We ran DFT-r2SCAN on Na2ThTi3O9 (Pnma) and found that its ε∞ is 5.22, its min. optical phonon freq. is -154 cm⁻¹, its highest zone-centre vibrational frequency including the LO shift is 936 cm⁻¹, its largest principal Born effective charge of Ti is 8.18 e and its maximum refractive index n over all polarization directions is 2.32. When PdH (F-43m) is calculated with DFT-r2SCAN, the logarithmic average phonon frequency ω_log is 24.3 meV, the clean-limit London penetration depth (r2SCAN) is 31 nm, the ξ_clean (r²SCAN) is 4709 nm and the electron–phonon coupling constant times mean square phonon energy in r2SCAN is 1819 meV². When AuNbO2Br4 (I4/m) is calculated with r2SCAN+rVV10, the ΔHf is -0.87 eV/atom. We ran DD-r2SCANH with spin-orbit coupling on scheelite-type TcRbO4 (I41/a) and found that its calculated band-gap energy is 7.02 eV. We ran r2SCAN+rVV10 on Zn2Li3NaCl8 (R-3m) and found that its ΔHf is -1.82 eV/atom. When AgPd3H (Pm-3m) is calculated with DFT-PBE, the ΔHf is -0.07 eV/atom. We ran DFT-r2SCAN on Ag8Yb (I41/amd) and found that its ΔHf is -0.05 eV/atom. When Al6Cd4O12Te (I-43m) is calculated with DFT-r2SCAN, the ΔHf is -2.55 eV/atom.